DFT results

Within HSE06 + spin-orbit coupling, p-type conduction in tetragonal Al1 Cu2 In1 Te4 in I-4 is found to have a Seebeck coefficient at 300 K (doping 1e+18 per cm³) of 445 μV/K, a Seebeck coefficient at 300 K (doping 1e+19 per cm³) of 255 μV/K, a Seebeck coefficient at 300 K (doping 1e+20 per cm³) of 98 μV/K and a Seebeck coefficient at 300 K (doping 1e+21 per cm³) of 32 μV/K.